Computed values

r2SCAN run on ordered ZnS₀.₈Te₀.₂ (I4̄m2, No. 119) finished: electron band mass = 0.19 m_e
LDA run on ordered PbHf₀.₅Zr₀.₅O₃ (P4mm, No. 99) finished: electron band mass = 0.32 m_e
LDA run on ordered Mg₀.₅Cd₀.₅S (R3̄m, No. 166), +0.75% isotropic strain within the (0001) plane finished: electron band mass = 0.27 m_e
PBE run on Zn₃S₂Se (P3m1, No. 156), -1.2% isotropic strain within the (112̄0) plane finished: electron band mass = 0.14 m_e